DFT results

Formula & Case & Method & Remark & Result \\
\hline
bare TiN(100) & surface Ti atom (bonded to 5 N, and to F of the adsorbate; 0.2 Å above the adsorbate-free surface's top heavy atom; one of 3 alike) beside reacted ClF3 (split into Cl (on Ti) and 3 × F (on Ti)), coverage 0.86 per nm² & RPBE ΔSCF on r2SCAN+rVV10 geometries & its lab check passed, but had no case like this; its calibration, in a metal, may not carry over; other products may be lower & Ti 2p3/2 BE (vs. E$_{F}$, one-point calibration to experiment) 455.65 eV \\
bare C54-TiSi2(001) & surface Ti atom (bonded to H and 7 Si, and to C of the adsorbate; 0.1 Å below the adsorbate-free surface's top heavy atom) beside reacted Ta(NtBu)(NEt2)3 (split into C12H29N3Ta (on Si and Ti) and C4H10N (on Si and Ti)), coverage 0.64 per nm² & RPBE ΔSCF on r2SCAN+rVV10 geometries & its lab check passed, but had no case like this; the thin slab distorts; the surface is metastable, as it has a lower form; its calibration, in a metal, may not carry over; other products may be lower & Ti 2p3/2 BE (vs. E$_{F}$, one-point calibration to experiment) 453.61 eV \\
stack of HfO$_{2}$ (monoclinic, (010) orientation) between TiN(001) electrodes with its oxygen content raised by 7.5 atoms/nm² & Ti atom (bonded to 2 O at 1.87 to 2.01 Å and 5 N at 2.09 to 2.40 Å; in the electrode's outer plane) in a stack & r2SCAN ΔSCF & atoms' shifts narrowly missed their lab check; one small model of the interface & Ti 2p3/2 BE (vs. E$_{F}$, calibrated to one measured line) 456.26 eV; Ti 2p core-level shift relative to the mean binding energy inside the electrode 1.12 eV \\